Simulation summary

* CaPbTe2 (space group P4/mmm): r2SCAN meta-GGA bulk modulus 41 GPa
* CuAu-ordered GaSb0.5As0.5 (space group No. 115): HSEsol calculated least direct gap 0.64 eV, calculated band gap with spin-orbit coupling 0.43 eV, density 5.56 g/cm³, energy above competing phases 35 meV/atom [observed: GaSb0.5As0.5 (alloy, F-43m): band gap 0.81 eV]
* ZnPo (space group F-43m), (110) surface: r²SCAN+rVV10 ionization potential 4.88 eV
* SbPS4 (space group P-1): r²SCAN+rVV10 bulk modulus 16 GPa
* Tc12Fe17 (space group I-43m): r²SCAN+DMFT at 600 K with a fixed double counting, paramagnetic, with an assumed rate for phonons resistivity at 600 K by DMFT 105 μΩ cm, Seebeck coefficient at 600 K by DMFT 1.7 μV/K
* In2Sn5Bi2 (space group No. 12): r²SCAN+rVV10 net moment 0.00 μB per atom
* CuGa2AsS2 (space group No. 119): a fit to the RPA's screening (on r²SCAN's bands) inverse range of the screening 1.25 Å⁻¹
* ZnInAsS (space group No. 160): r2SCAN meta-GGA net moment 0.00 μB per atom